Computed values

When an O atom (neighbours Ga at 1.85 Å (which has 4 O), In at 2.21 Å (6 O), In at 2.21 Å (6 O), Ga at 2.22 Å (5 O)) in amorphous phase of In-Ga-Zn-O with 3:2:1 cation stoichiometry (defect-free, quenched sample 4, 1 eV broadening, energy scale calibrated to ZnO's measured peak) is calculated with LAK with a full core hole on r2SCAN geometries (remark: such values missed their lab check; a learned potential made the glass), the leading-edge position of the O K-edge XAS at σ$_{abs}$ = 0.25 Mb is 531.86 eV, the spectral centroid E$_{c}$ of the oxygen K-edge absorption in the range 528 to 548 eV is 538.63 eV, the energy position of peak 1 of 3 in the O K-edge X-ray absorption near-edge structure is 534.4 eV, the photon energy of O K-edge absorption peak 2 of 3 is 537.9 eV and the photon energy at the 3rd of 3 O K-edge absorption maxima is 543.4 eV.
When an O atom (neighbours Ga at 1.82 Å (which has 3 O), Ga at 1.84 Å (4 O); 2.78 Å from the defect) at an O vacancy (charge 0; the missing O was bonded to 1 In and 2 Ga; nearest metals Ga at 1.6 Å, Ga at 1.7 Å, In at 2.0 Å, Ga at 3.0 Å and Ga at 3.3 Å) in amorphous In-Ga-Zn oxide (In:Ga:Zn = 1:4:1) (1 eV broadening, energy scale calibrated to ZnO's measured peak) is calculated with r2SCAN with a full core hole (remark: such values missed their lab check; a learned potential made the glass), the leading-edge position of the O K-edge XAS at σ$_{abs}$ = 0.25 Mb is 531.32 eV, the spectral centroid E$_{c}$ of the oxygen K-edge absorption in the range 528 to 548 eV is 538.41 eV, the energy position of peak 1 of 4 in the O K-edge X-ray absorption near-edge structure is 532.3 eV, the photon energy of O K-edge absorption peak 2 of 4 is 537.2 eV, the photon energy at the 3rd of 4 O K-edge absorption maxima is 541.4 eV and the oxygen K-edge absorption peak energy (4th of 4 peaks) is 545.8 eV.
When an O atom (neighbours Ga at 1.85 Å (which has 5 O), Zn at 1.89 Å (4 O), Zn at 1.97 Å (4 O), Zn at 2.14 Å (4 O)) in amorphous Ga-Zn-O with Ga:Zn = 1:5 (defect-free, quenched sample 6, 1 eV broadening, energy scale calibrated to ZnO's measured peak) is calculated with r2SCAN with a full core hole (remark: such values missed their lab check; a learned potential made the glass), the leading-edge position of the O K-edge XAS at σ$_{abs}$ = 0.25 Mb is 532.67 eV, the spectral centroid E$_{c}$ of the oxygen K-edge absorption in the range 528 to 548 eV is 538.86 eV, the energy position of peak 1 of 2 in the O K-edge X-ray absorption near-edge structure is 535.6 eV and the photon energy of O K-edge absorption peak 2 of 2 is 540.5 eV.
When an O atom (neighbours Zn at 1.90 Å (which has 4 O), Ga at 1.92 Å (4 O), Zn at 1.96 Å (4 O), In at 2.27 Å (6 O); 2.8 Å from the defect) at an O vacancy (charge +2; the missing O was bonded to 2 In and 1 Zn; nearest metals Zn at 2.4 Å, Zn at 2.6 Å, In at 2.7 Å, In at 3.0 Å and In at 3.1 Å) in amorphous phase of In-Ga-Zn-O with 2:1:3 cation stoichiometry (1 eV broadening, energy scale calibrated to ZnO's measured peak) is calculated with r2SCAN with a full core hole (remark: such values missed their lab check; a learned potential made the glass), the leading-edge position of the O K-edge XAS at σ$_{abs}$ = 0.25 Mb is 532.21 eV, the spectral centroid E$_{c}$ of the oxygen K-edge absorption in the range 528 to 548 eV is 538.70 eV, the energy position of peak 1 of 3 in the O K-edge X-ray absorption near-edge structure is 535.0 eV, the photon energy of O K-edge absorption peak 2 of 3 is 537.3 eV and the photon energy at the 3rd of 3 O K-edge absorption maxima is 545.6 eV.
When an O atom (neighbours Zn at 2.03 Å (which has 5 O), In at 2.11 Å (6 O), In at 2.12 Å (5 O), In at 2.34 Å (6 O)) in amorphous In-Ga-Zn oxide (In:Ga:Zn = 2:3:1) (defect-free, quenched sample 7, 1 eV broadening, energy scale calibrated to ZnO's measured peak) is calculated with LAK with a full core hole on r2SCAN geometries (remark: such values missed their lab check; a learned potential made the glass), the leading-edge position of the O K-edge XAS at σ$_{abs}$ = 0.25 Mb is 531.57 eV, the spectral centroid E$_{c}$ of the oxygen K-edge absorption in the range 528 to 548 eV is 538.22 eV, the energy position of peak 1 of 3 in the O K-edge X-ray absorption near-edge structure is 533.1 eV, the photon energy of O K-edge absorption peak 2 of 3 is 538.3 eV and the photon energy at the 3rd of 3 O K-edge absorption maxima is 545.1 eV.
When an O atom (neighbours Ga at 1.86 Å (which has 4 O), Zn at 1.86 Å (4 O), Ga at 1.90 Å (4 O)) in amorphous InGaZnO4 of low density (5.53 g/cm³) (defect-free, quenched sample 6, 1 eV broadening, energy scale calibrated to ZnO's measured peak) is calculated with r2SCAN with half a core hole (remark: such values missed their lab check; a learned potential made the glass), the leading-edge position of the O K-edge XAS at σ$_{abs}$ = 0.25 Mb is 532.47 eV, the spectral centroid E$_{c}$ of the oxygen K-edge absorption in the range 528 to 548 eV is 539.21 eV, the energy position of peak 1 of 3 in the O K-edge X-ray absorption near-edge structure is 534.5 eV, the photon energy of O K-edge absorption peak 2 of 3 is 537.6 eV and the photon energy at the 3rd of 3 O K-edge absorption maxima is 546.9 eV.
When an O atom (of a hydroxyl; neighbours Ga at 1.85 Å (which has 4 O), Zn at 2.00 Å (4 O), Zn at 2.32 Å (5 O); H at 1.002 Å; 1.0 Å from the defect) at interstitial H (charge +1; as a hydroxyl; nearest metals Zn at 2.2 Å, Ga at 2.5 Å, Zn at 2.5 Å, Zn at 2.9 Å and Ga at 3.0 Å) in amorphous Ga-Zn-O with Ga:Zn = 1:2 (1 eV broadening, energy scale calibrated to ZnO's measured peak) is calculated with LAK with a full core hole on r2SCAN geometries (remark: such values missed their lab check; a learned potential made the glass), the leading-edge position of the O K-edge XAS at σ$_{abs}$ = 0.25 Mb is 533.93 eV, the spectral centroid E$_{c}$ of the oxygen K-edge absorption in the range 528 to 548 eV is 539.92 eV, the energy position of peak 1 of 2 in the O K-edge X-ray absorption near-edge structure is 539.1 eV and the photon energy of O K-edge absorption peak 2 of 2 is 544.4 eV.
We ran r2SCAN with half a core hole on an O atom (neighbours Ga at 2.03 Å (which has 5 O), In at 2.08 Å (4 O), In at 2.14 Å (6 O); 2.39 Å from the defect) at an O vacancy (charge +2; the missing O was bonded to 4 In; nearest metals In at 2.2 Å, In at 2.4 Å, In at 2.6 Å, In at 2.7 Å and In at 3.5 Å) in amorphous In-Ga-O with In:Ga = 2:1 (1 eV broadening, energy scale calibrated to ZnO's measured peak) (remark: such values missed their lab check; a learned potential made the glass) and found that its leading-edge position of the O K-edge XAS at σ$_{abs}$ = 0.25 Mb is 530.73 eV, its spectral centroid E$_{c}$ of the oxygen K-edge absorption in the range 528 to 548 eV is 538.72 eV, its energy position of peak 1 of 4 in the O K-edge X-ray absorption near-edge structure is 532.2 eV, its photon energy of O K-edge absorption peak 2 of 4 is 533.7 eV, its photon energy at the 3rd of 4 O K-edge absorption maxima is 541.1 eV and its oxygen K-edge absorption peak energy (4th of 4 peaks) is 543.8 eV.